{"formula": "Ce₄RuPt₃ intermetallic", "sg": "Pmm2", "xc": "r²SCAN", "theoretical SOC-corrected band gap [eV]": 0.00}
{"formula": "Ba₂ZnGa₃Sn₄ intermetallic", "sg": "P4̄m2", "xc": "r²SCAN", "theoretical SOC-corrected band gap [eV]": 0.00}
{"formula": "AgAu₂Bi intermetallic", "sg": "P4/mmm", "xc": "HSE", "theoretical SOC-corrected band gap [eV]": 0.00}
{"formula": "Pt₅InBi intermetallic", "sg": "P4/mmm", "xc": "HSE", "theoretical SOC-corrected band gap [eV]": 0.00}
{"formula": "KBa4Sb3O12", "sg": "Im-3m", "xc": "HSE", "theoretical SOC-corrected band gap [eV]": 3.91}
{"formula": "Rb2ReS4", "sg": "Pnma", "xc": "r2SCAN+rVV10", "theoretical SOC-corrected band gap [eV]": 0.00}
{"formula": "EuPtSb (europium platinum antimonide)", "sg": "Pnma", "xc": "r²SCAN", "theoretical SOC-corrected band gap [eV]": 0.00}
{"formula": "Pt₃Zn₈ intermetallic", "sg": "C2/m", "xc": "r²SCAN", "theoretical SOC-corrected band gap [eV]": 0.00}
{"formula": "ordered Hf₀.₇₅Zr₀.₂₅Mn₂", "sg": "R3m", "xc": "r²SCAN", "theoretical SOC-corrected band gap [eV]": 0.00}
{"formula": "YScAg₂Sn₂ intermetallic", "sg": "P3m1", "xc": "r²SCAN", "theoretical SOC-corrected band gap [eV]": 0.00}
{"formula": "Y₂RuIr intermetallic", "sg": "P4/mmm", "xc": "r²SCAN", "theoretical SOC-corrected band gap [eV]": 0.00}
{"formula": "CsReBr₆ (cesium rhenium bromide)", "sg": "C2/c", "xc": "r2SCAN+rVV10", "theoretical SOC-corrected band gap [eV]": 0.00}
{"formula": "HgPbP₁₄ (mercury lead phosphide)", "sg": "Pnma", "xc": "r²SCAN", "theoretical SOC-corrected band gap [eV]": 1.54}
{"formula": "Tl₄SrZn₃F₁₂ (thallium strontium zinc fluoride)", "sg": "Im3̄m", "xc": "HSE", "theoretical SOC-corrected band gap [eV]": 5.08}
{"formula": "Pb₆S₅ (lead sulfide)", "sg": "C2/m", "xc": "HSE", "theoretical SOC-corrected band gap [eV]": 0.00}
{"formula": "PtAuSb₄ (platinum gold antimonide)", "sg": "P2₁/c", "xc": "r²SCAN", "theoretical SOC-corrected band gap [eV]": 0.00}